Simulation summary

At the r2SCAN+rVV10 level, triclinic CaCl8PbSn2 (P-1) shows a lead 6s occupation number per atom of 2.0, a mean energy of the filled lead 6s states measured from the valence band edge of -6.50 eV, a lead 6p occupation number per atom of 1.2, a tin 5s occupation number per atom of 1.9, a mean energy of the filled tin 5s states measured from the valence band edge of -4.25 eV and a tin 5p occupation number per atom of 1.3.

At the r2SCAN+rVV10 level, triclinic C9H9Cl3 (P-1) shows a carbon 2p occupation number per atom of 3.1, a hydrogen 1s occupation number per atom of 0.7, a mean energy of the filled hydrogen 1s states measured from the valence band edge of -4.93 eV, a chlorine 3p occupation number per atom of 5.1 and a mean energy of the filled chlorine 3p states measured from the valence band edge of -3.12 eV.

At the r2SCAN meta-GGA level, hexagonal Hf6In2Rh (P-62m) shows a hafnium 5d occupation number per atom of 3.0, an E_F-referenced center of mass of the occupied Hf 5d partial DOS of -1.65 eV, a rhodium 4d occupation number per atom of 8.2, an E_F-referenced center of mass of the occupied Rh 4d partial DOS of -3.43 eV, an indium 5s occupation number per atom of 1.1 and an E_F-referenced center of mass of the occupied In 5s partial DOS of -6.07 eV.

At the r2SCAN+rVV10 level, rhombohedral Rb2S8SnU3 (R3m) shows a rubidium 4p occupation number per atom of 6.0, a mean energy of the filled rubidium 4p states measured from the valence band edge of -11.26 eV, a uranium 6d occupation number per atom of 2.3, a uranium 5f occupation number per atom of 2.9, a mean energy of the filled uranium 5f states measured from the valence band edge of -0.97 eV and a tin 5s occupation number per atom of 1.8.

According to r2SCAN meta-GGA, Ce4N2Te2S (C2/m) has a cerium 5d occupation number per atom of 1.6, an E_F-referenced center of mass of the occupied Ce 5d partial DOS of -3.45 eV, a cerium 4f occupation number per atom of 1.2, an E_F-referenced center of mass of the occupied Ce 4f partial DOS of -0.56 eV, a nitrogen 2p occupation number per atom of 3.8 and an E_F-referenced center of mass of the occupied N 2p partial DOS of -2.99 eV.

At the r2SCAN+rVV10 level, monoclinic BrI5Nb (Cm) shows a niobium 4d occupation number per atom of 3.9, an iodine 5p occupation number per atom of 5.1, an E_F-referenced center of mass of the occupied I 5p partial DOS of -2.30 eV, a bromine 4p occupation number per atom of 5.2 and an E_F-referenced center of mass of the occupied Br 4p partial DOS of -3.42 eV.

At the r2SCAN meta-GGA level, tetragonal Au12Cu3In (P4/mmm) shows a copper 3d occupation number per atom of 9.8, an E_F-referenced center of mass of the occupied Cu 3d partial DOS of -2.29 eV, a gold 5d occupation number per atom of 9.7, an E_F-referenced center of mass of the occupied Au 5d partial DOS of -4.66 eV, an indium 5s occupation number per atom of 1.4 and an E_F-referenced center of mass of the occupied In 5s partial DOS of -6.23 eV.

At the r2SCAN meta-GGA level, monoclinic Au4CuGe (C2/m) shows a copper 3d occupation number per atom of 9.8, an E_F-referenced center of mass of the occupied Cu 3d partial DOS of -2.22 eV, a gold 5d occupation number per atom of 9.7, an E_F-referenced center of mass of the occupied Au 5d partial DOS of -4.60 eV, a germanium 4s occupation number per atom of 1.7 and an E_F-referenced center of mass of the occupied Ge 4s partial DOS of -8.42 eV.